Task: estimate the DFT-PBEsol result for MgSe2 [C2/m].
Answer: calculated band gap E_g 0.00 eV

Q: What does PBEsol+DMFT give for ZrVAs₂ [P6₃mc, hexagonal] (constrained to the ZrTiAs₂ lattice)?
A: The calculated band gap E_g is 0.00 eV.

Q: What does DFT-HSE06 give for NbGe [P2₁3, cubic]?
A: The calculated band gap E_g is 0.00 eV.

Q: What does DFT-r2SCAN give for Ta2Si [P-3m1] (-3% biaxial strain in the (10-10) plane)?
A: The calculated band gap E_g is 0.00 eV.
In experiments on unstrained Ta2Si (I4/mcm), the band gap is 0 eV (metallic, no gap).

Q: What does revTPSS give for TiMoCN [P3̄m1, trigonal]?
A: The calculated band gap E_g is 0.00 eV.

Task: estimate the DFT-HSE06 result for V3PtB4 [Pmmm].
Answer: calculated band gap E_g 0.00 eV

Task: estimate the r²SCAN0 result for ordered Cd₀.₂₅Hg₀.₇₅Te [I4̄2m, tetragonal].
Answer: calculated band gap E_g 1.01 eV

Task: estimate the DFT (LDA) result for Si3C2 [Cm] (-0.8% biaxial strain in the (001) plane).
Answer: calculated band gap E_g 0.00 eV